DFT results

According to r²SCAN+U, tephroite (manganese orthosilicate) (temp. 600 K) has a wavenumber below which vibrational modes carry 50% of the heat current of 70 1/cm and a wavenumber below which vibrational modes carry 90% of the heat current of 326 1/cm.
According to r²SCAN+rVV10, monoclinic TiF4 (titanium tetrafluoride) [C2/c] (temp. 300 K) has a wavenumber below which vibrational modes carry 50% of the heat current of 54 1/cm and a wavenumber below which vibrational modes carry 90% of the heat current of 348 1/cm.
According to r2SCAN, spodiosite-type Ca2(PO4)Cl (temp. 300 K) has a wavenumber below which vibrational modes carry 50% of the heat current of 81 1/cm and a wavenumber below which vibrational modes carry 90% of the heat current of 222 1/cm.
According to r2SCAN, LaHfTaO6 [P-31c] (at 300 K) has a wavenumber below which vibrational modes carry 50% of the heat current of 53 1/cm and a wavenumber below which vibrational modes carry 90% of the heat current of 157 1/cm.
At the r2SCAN level, tetragonal InGeNbO6 [P42nm] (temp. 300 K) shows a wavenumber below which vibrational modes carry 50% of the heat current of 79 1/cm and a wavenumber below which vibrational modes carry 90% of the heat current of 207 1/cm.
According to r²SCAN+U, tetragonal SrLaCrO4 [I4mm] (temp. 300 K) has a wavenumber below which vibrational modes carry 50% of the heat current of 65 1/cm and a wavenumber below which vibrational modes carry 90% of the heat current of 348 1/cm.
According to r2SCAN, orthorhombic IrAsS [Pca21] (temp. 600 K) has a wavenumber below which vibrational modes carry 50% of the heat current of 81 1/cm and a wavenumber below which vibrational modes carry 90% of the heat current of 129 1/cm.
At the r2SCAN level, monoclinic WO3 (tungsten(VI) oxide) [P21/c] (temp. 300 K) shows a wavenumber below which vibrational modes carry 50% of the heat current of 85 1/cm and a wavenumber below which vibrational modes carry 90% of the heat current of 277 1/cm.
At the r²SCAN+U level, trigonal BiCoTeO6 [P-31c] (temp. 300 K) shows a wavenumber below which vibrational modes carry 50% of the heat current of 70 1/cm and a wavenumber below which vibrational modes carry 90% of the heat current of 286 1/cm.
According to r²SCAN+rVV10, 2H-tungsten diselenide (temp. 600 K) has a wavenumber below which vibrational modes carry 50% of the heat current of 69 1/cm and a wavenumber below which vibrational modes carry 90% of the heat current of 110 1/cm.
At the r2SCAN level, hexagonal SrCuAs [P63/mmc] (temp. 300 K) shows a wavenumber below which vibrational modes carry 50% of the heat current of 67 1/cm and a wavenumber below which vibrational modes carry 90% of the heat current of 128 1/cm.
At the r2SCAN level, Ni [Fm-3m] (at 300 K) shows a wavenumber below which vibrational modes carry 50% of the heat current of 174 1/cm and a wavenumber below which vibrational modes carry 90% of the heat current of 233 1/cm.